Computed values

| compound | system | theory | remark | intrinsic coercive field from the path's steepest slope (forward) [MV/cm] | intrinsic coercive field from the path's steepest slope (backward) [MV/cm] |
|---|---|---|---|---|---|
| Lu-substituted wurtzite GaN (50% cation-site substitution) | 0 GPa, one Ga₂₄Lu₂₄N₄₈ quasirandom supercell, spatially uniform +P to −P switching through P6_3/mmc | DFT-r2SCAN | the same calculation in r2SCAN+rVV10 missed its lab check; real films switch at far lower fields | 12.5 | 12.5 |
| Lu-substituted polar orthorhombic ZrO₂ with Lu on 12.5% of cation sites and 3.12% of the O sites vacant to compensate it | no applied stress, one quasirandom Zr₂₈Lu₄O₆₂ supercell, single-domain homogeneous reversal by way of the T phase (P4_2/nmc) | DFT-r2SCAN | the same calculation in r2SCAN+rVV10 missed its lab check; real films switch at far lower fields | 5.9 | 6.6 |
| Gd-substituted polar orthorhombic ZrO₂ with Gd on 6.25% of cation sites and 1.56% of the O sites vacant to compensate it | ε = +1% (biaxial), (111) film, Zr₃₀Gd₂O₆₃ SQS supercell, uniform P reversal, spacer and polar layers trading places | DFT-PBEsol | the same calculation in r2SCAN+rVV10 missed its lab check; real films switch at far lower fields | 4.5 | 5.2 |
| polar orthorhombic (Pca21) HfO2 with Er on 6.25% of the cation sites and compensating vacancies on 1.56% of the O sites | stress-free, one quasi-random Hf30Er2O63 cell, uniform polarization reversal through the tetragonal structure | DFT-PBEsol | the same calculation in r2SCAN+rVV10 missed its lab check; the tetragonal structure is distorted; real films switch at far lower fields | 15.9 | 12.9 |
| wurtzite GaN co-doped with Zn (33.3% of cation sites) and Ta (16.7% of cation sites) | 0 GPa, one Ga₂₄Zn₁₆Ta₈N₄₈ quasirandom supercell, spatially uniform +P to −P switching through P6_3/mmc | DFT-PBEsol | the same calculation in r2SCAN+rVV10 missed its lab check; real films switch at far lower fields | 16.3 | 20.2 |
| polar orthorhombic (Pca21) HfO2 with Mg on 3.12% of the cation sites and compensating vacancies on 1.56% of the O sites | (111) film at -2% biaxial strain, one quasi-random Hf31MgO63 cell, uniform polarization reversal with oxygen crossing the cation planes, through Pbcm | DFT (LDA) | the same calculation in r2SCAN+rVV10 missed its lab check; real films switch at far lower fields | 19.7 | 18.1 |
| polar orthorhombic (Pca21) ZrO2 with Ge on 6.25% of the cation sites, with the dopants filling adjacent cation planes in turn, normal to the polar phase's b axis | stress-free, Zr30Ge2O64 cell, uniform polarization reversal with oxygen crossing the cation planes, through Pbcm | DFT-PBEsol | the same calculation in r2SCAN+rVV10 missed its lab check; real films switch at far lower fields | 17.0 | 16.9 |
| Pca21-phase Hf₀.₅Zr₀.₅O₂ with germanium on 3.12% of its cation sites and charge-uncompensated vacancies on 1.56% of its O sites | σ = 0, Zr₁₆Hf₁₅GeO₆₃ SQS (one configuration), homogeneous P reversal through Pbcm, O anions traversing the metal planes | DFT (LDA) | the same calculation in r2SCAN+rVV10 missed its lab check; real films switch at far lower fields | 15.6 | 16.6 |
| Pca2₁ HfO₂ with 6.25% Si on the cation sites | (001) film, -3% biaxial strain, Hf₃₀Si₂O₆₄ SQS cell, homogeneous polarization switching via Pbcm with O crossing the cation planes | DFT (LDA) | the same calculation in r2SCAN+rVV10 missed its lab check; real films switch at far lower fields | 24.1 | 23.8 |
| polar orthorhombic (Pca21) Hf₀.₅Zr₀.₅O₂ with Sc on 6.25% of the cation sites and F on 3.12% of the anion sites | no applied stress, one quasirandom Hf₁₅Zr₁₅Sc₂O₆₂F₂ supercell, single-domain homogeneous reversal by way of the T phase (P4_2/nmc) | DFT (LDA) | the same calculation in r2SCAN+rVV10 missed its lab check; real films switch at far lower fields | 14.8 | 13.6 |
| Mg-substituted polar orthorhombic ZrO₂ with Mg on 3.12% of cation sites and 1.56% of the O sites vacant to compensate it | ε = -3% (biaxial), (001) film, Zr₃₁MgO₆₃ SQS supercell, uniform P reversal, spacer and polar layers trading places | DFT-r2SCAN | the same calculation in r2SCAN+rVV10 missed its lab check; real films switch at far lower fields | 9.6 | 7.4 |
| In,Nb-codoped polar orthorhombic HfO₂ (Pca2₁) with 6.25% In and 6.25% Nb on the cation sites | unstressed, a single quasi-random Hf₂₈In₂Nb₂O₆₄ supercell, uniform P reversal in which polar and spacer layers trade places | r²SCAN+rVV10 | this method missed its lab check; real films switch at far lower fields | 14.4 | 14.5 |
| polar orthorhombic (Pca21) ZrO2 with Zn on 3.12% of the cation sites and compensating vacancies on 1.56% of the O sites | stress-free, one quasi-random Zr31ZnO63 cell, uniform polarization reversal with oxygen crossing the cation planes, through Pbcm | r²SCAN+rVV10 | this method missed its lab check; real films switch at far lower fields | 13.4 | 13.4 |
| Ca-substituted polar orthorhombic ZrO₂ with Ca on 3.12% of cation sites and 1.56% of the O sites vacant to compensate it | ε = 0% (biaxial), (111) film, Zr₃₁CaO₆₃ SQS supercell, uniform P reversal, spacer and polar layers trading places | DFT-r2SCAN | the same calculation in r2SCAN+rVV10 missed its lab check; real films switch at far lower fields | 7.9 | 7.2 |
| Pca2₁ ZrO₂ with 6.25% Ge on the cation sites | no applied stress, one quasirandom Zr₃₀Ge₂O₆₄ supercell, single-domain homogeneous reversal by way of the T phase (P4_2/nmc) | DFT-PBEsol | the same calculation in r2SCAN+rVV10 missed its lab check; real films switch at far lower fields | 9.7 | 7.7 |
| wurtzite AlN co-doped with Mg (8.33% of cation sites) and Zr (8.33% of cation sites) | 0 GPa, one Al₄₀Mg₄Zr₄N₄₈ quasirandom supercell, spatially uniform +P to −P switching through P6_3/mmc | DFT-r2SCAN | the same calculation in r2SCAN+rVV10 missed its lab check; real films switch at far lower fields | 22.7 | 21.6 |